{"formula": "MoSi2", "sg": "I4/mmm", "case": "free-standing 1.19 nm thick (101) film, 12 atomic layers, both faces Si-terminated and cut 0.99 Å above the next Mo layer, with 7.4 Cl atoms/nm² adsorbed in an ordered layer on the top face", "xc": "r2SCAN meta-GGA", "remark": "not checked against measurements; the adsorbed atoms are so close that they probably repel and overlap", "chlorine adsorption energy ΔE_ads per adatom (referenced to ½ Cl2, negative if favorable, without zero-point correction) [eV]": -2.44}
{"formula": "copper dialuminide", "sg": "I4/mcm, no. 140", "case": "freestanding 0.8 nm thick membrane with (100) surface orientation, made, 8-layer slab, Al-terminated on both sides, outermost Al–Al interlayer spacing 1.09 Å before relaxation, ordered Cl adlayer on the top surface at 3.5 atoms/nm²", "xc": "RPBE on rescaled r²SCAN geometries", "remark": "not checked against measurements", "chlorine adsorption energy ΔE_ads per adatom (referenced to ½ Cl2, negative if favorable, without zero-point correction) [eV]": -2.15}